1. Fe5Co3B8 (Pmm2), Mn substituting for Fe (site 2 of 5), 20% Mn: r2SCAN meta-GGA electronic DOS in a window of about ±0.4 eV centered on the Fermi energy 0.497 states/eV per atom, spin polarisation in the vicinity of the Fermi level -19.31 %, net magnetic moment of the simulation cell (spin only) 6.972 μ_B, maximum local spin moment 2.308 μ_B
2. monoclinic Te2AsPS (#12): rVV10 cell volume per atom 25.7 Å³/atom
3. Ge5Si3 (Pm): HSEsol calculated width of the largest electronic gap close to E_F 0.763 eV, calculated E_LUMO − E_HOMO 0.763 eV
4. SrCa8Pd6 (R-3), (11-20) surface, 8.6 Å film: HSE06 hybrid DFT work function Φ 2.91 eV
5. monoclinic In2SSe2 (#12), two-dimensional crystal, 1 monolayer: r2SCAN+D3(BJ) mean nearest-neighbor separation 2.574 angstrom, separation of the outermost nuclei along the surface normal 7.634 angstrom, cell parameter a 3.964 angstrom, cell length b 6.809 angstrom
6. Y2Pt6P (R-3m), (0001) surface, 5.7 Å film: HSE03 work function Φ 4.92 eV
7. tetragonal tin silicide Sn2Si3 (#119), Ge substitutional on Sn (site 2 of 3), 1 in every 12 substituted: HSE06 hybrid DFT calculated width of the largest electronic gap close to E_F 0.609 eV, calculated E_LUMO − E_HOMO 0.609 eV
8. monoclinic magnesium zinc mercury fluoride Mg2ZnHgF4 (#10): DFT (PBEsol) cell volume per atom 16.9 Å³/atom